Computed values

formula	space group	system	functional	bulk modulus [GPa]
Lu2GaAl2N5	No. 119	-	PET-OMAD-S+D3(BJ) (machine-learned potential)	164
ordered CaRu2GeAs0.5P0.5	No. 38	-	PBEsol	123
Nb2Ni	No. 140	-	HSE06	209
Co2Zn2Ge	No. 164	-	PBEsol	151
Lu2PdAg	No. 123	-	PET-OMat-S (machine-learned potential)	81
CaLaAuCu	No. 216	-	PET-OMAD-S (machine-learned potential)	58
ordered Ta0.75Nb0.25Cr2	No. 115	-	PET-OMat-S (machine-learned potential)	234
ordered Rb1.5K0.5Te	No. 115	-	PET-MAD-S 1.6 (machine-learned potential)	13
TeO3	No. 167	pressurized to 6 GPa	PBEsol	131
Pd3MgO6	No. 65	-	PET-OMat-S (machine-learned potential)	168
Mg3Ir2PtIn3	No. 189	-	PBEsol	118
Hf2N2Se	Immm	-	PBEsol	137
Li2BiSbTe4	No. 10	-	SevenNet-0 (machine-learned potential)	32
3R β-CuCNS	-	-	PBEsol	56
BaSrAuBi	F-43m	-	PBEsol	38
SrMg2TeO6	No. 148	-	PBEsol	126